formula & symmetry & system & functional & remark & result \\
\hline
polar orthorhombic (Pca21) HfO2 with La on 6.25% of the cation sites and compensating vacancies on 1.56% of the O sites & - & (001) film at 0% biaxial strain, one quasi-random Hf30La2O63 cell, uniform polarization reversal with oxygen crossing the cation planes, through Pbcm & PBEsol & not checked against measurements & ferroelectric switching barrier 155.3 meV per formula unit; energy offset of the reversed-polarization state from the starting state, without dopant migration 5.1 meV per formula unit; spontaneous polarisation along c, taken as half the switched charge 66.7 μC/cm2 \\
initially bare InP(110), after adsorbing 4.1 Br per nm² & - & removal of one surface atom as InBr3(g), 1.47 nm² cell & HSE06//r2SCAN+rVV10 & not checked against measurements; a rebuilt layer, which a real surface needn't reach; an upper bound & E$_{rem}$, lowest value among the sites found, any ligands sourced from the surface 3.01 eV \\
In-Ga-Zn oxide (amorphous, 3:2:1 metal atomic ratio) & - & In atom (bonded to 5 O; 3.69 Å from the defect) at an O vacancy holding two H (charge +2; as one H on metal and a hydroxyl; the missing O was bonded to 3 In and 1 Ga; nearest metals In at 2.1 Å, In at 2.2 Å, Ga at 2.4 Å, In at 2.4 Å and Ga at 3.7 Å) & LAK on r2SCAN geometries & such values missed their lab check, which had only other elements; a learned potential made the glass & C_Q (e²qQ/h) of ¹¹⁵In 311 MHz \\
cubic Sc$_2$O$_3$ & Ia$\bar{3}$ & V$_{\mathrm{Sc}}$–H$_{\mathrm{i}}$ pair, charge 0, C1 symmetry, local vibrational mode: the 3rd highest of 4, mainly a stretch of O-O & PBEsol at r2SCAN's lattice & its lab check passed, but had no case like this & harmonic vibrational frequency 829 cm^-1 \\
wurtzite GaN & P6$_3$mc & B$_{\mathrm{Ga}}$–N$_{\mathrm{i}}$ pair, charge +1, Cs symmetry, atom: the defect's N, with 1 N, 1 B and 1 Ga as neighbours & r²SCAN & - & largest principal self-force constant with all other atoms frozen 61.4 eV/Å²; middle eigenvalue of the on-site force-constant matrix with all other atoms held fixed 12.1 eV/Å²; minimum principal value of the onsite force-constant tensor Φ$_{ii}$ (all other atoms clamped) 6.71 eV/Å² \\
SrTiO$_3$ glass & - & reaction Sr-O + HCl → Sr-Cl + H-O of one molecule with one Sr-O bond, single typical site, bond length 2.5 Å, first shell of target Sr: 8 O, of leaving O: 1 Ti and 3 Sr, angles to the bond at O: 94°, 106°, 114° & r2SCAN+rVV10 & this method missed its lab check on reaction energies; a learned potential made the glass; other bonds change too; the search is unsure in glasses with a metal; the molecule falls apart with no barrier; the attacked bond doesn't fully break & change in Gibbs free energy on reaction at 1 bar per gaseous species and 25 °C 0.14 eV; change in Gibbs free energy on reaction at 1 bar per gaseous species and 400 °C 0.73 eV; change in Gibbs free energy on reaction at 1 bar per gaseous species and 900 °C 1.50 eV \\
In-Ga-Zn oxide (amorphous, 1:4:1 metal atomic ratio) & - & Ga atom (bonded to 5 O at 1.83 to 2.18 Å), quenched, defect-free, sample ID 5 & r²SCAN & such values missed their lab check; a learned potential made the glass & NQCC C_Q for Ga-71 20.0 MHz; asymmetry parameter η of the electric field gradient tensor 0.67 \\
bare Ir(111) & - & band of the bend of CH bonded to two C and Ru (mixed with the C-C stretch of CH bonded to two C and Ru; the highest in wavenumber of 5 such; one mode per cell) at the reacting site after the step Ru(EtCp)2 → C14H17Ru* + H* (Ru(EtCp)2 dissociates at a C-H bond of an ethyl's CH3), 1.0 nm² cell & PBEsol & not checked against measurements; the product may have lower forms & absolute IR intensity A per cell (E-field perpendicular to the surface) 0.7 km/mol \\
ZrN & Fm$\bar{3}$m & bound O–vacancy pair, with the vacancy on the N site,, O coordination: 6 Zr, incl. E$_f$(V_N) vs. elemental N, O source: O$_2$ gas & PBEsol on rescaled r2SCAN geometries & not checked against measurements & heat of solution without zero-point correction -1.38 eV; E$_{sol}$ incl. r2SCAN ZPE -1.37 eV \\
zircon (ZrSiO$_4$) & - & F$_{\mathrm{O}}$–La$_{\mathrm{Zr}}$ pair, charge +1, spin 1/2, about C1 symmetry, nucleus: F with 1 Si at 1.65 Å, 1 La at 2.41 Å and 1 Zr at 2.48 Å, part of the defect, 5.44 Å from the atom with the most spin & r2SCAN on HSE06 geometries & the defect's images may have set the spin's place & Voronoi spin population of the atom 0.000 electrons \\
MFM capacitor at V = 0 (film: Pca21 Hf$_{0.5}$Zr$_{0.5}$O$_2$ (001), both electrodes: TiN (111) with N termination) & - & 8 cation planes thick, ordered alloy, rock-salt TiN strained to fit the film, abrupt single-domain model, polarization counted from cubic fluorite, with 1/2 O added and 1/2 H added for each outermost cation at its top interface, polarized toward the top interface & RPBE on r2SCAN+rVV10 geometries & the same calculation in HSE06 missed its lab check; an electrode reconstructed & electron Schottky barrier height with polarization pointing away from the interface 1.91 eV; electron barrier height for polarization directed toward the interface 2.18 eV; p-type SBH (polarization away from the interface) 2.24 eV; E$_F$ − E$_V$ at the interface that the polarisation points towards 1.98 eV \\
SiBr$_2$I$_2$* on Si-terminated Mo$_5$Si$_3$(110) & - & - & rev-vdW-DF2 & - & ΔZPE_ads 0 eV; net Bader charge of the adsorbate -0.58 e; ΔΦ$_{ads}$ at an area of 1.01 nm² per adsorbate -0.09 eV; highest harmonic vibrational frequency of the adsorbate 363 cm^-1 \\